r2SCAN predicts that a (10-10)-oriented AsS2Sc3 surface [#164] (thickness t = 9.6 Å) has a near-Fermi-level density of states (DOS, window half-width ≈ 0.2 eV) of 0.499 states/eV per atom.
LDA gives neutral Rh_Pt in Mg5PtRh2 [#55] (supercell of 32 atoms) a near-Fermi-level density of states (DOS, window half-width ≈ 0.4 eV) of 0.387 states/eV per atom.